{"compound": "CsRbBr2F2", "space_group": "I4mm", "method": "optPBE-vdW", "volume [Å³ per atom]": 29.7}
{"compound": "rhombohedral SrVF6", "space_group": "R-3m", "system": "biaxially strained by +1% in the (11-20) plane", "method": "HSE06 hybrid DFT", "volume [Å³ per atom]": 13.0}
{"compound": "trigonal In2AlNAs2", "space_group": "P3m1", "method": "DFT-LDA", "volume [Å³ per atom]": 21.4}
{"compound": "stannite-type Cu2ZnSiTe4", "system": "biaxially strained by +1.2% in the (100) plane", "method": "DFT (PBEsol)", "volume [Å³ per atom]": 26.2}